DFT results

At the HSE06 level, GaGeF5 (Immm) shows a theoretical E_gap of 4.63 eV.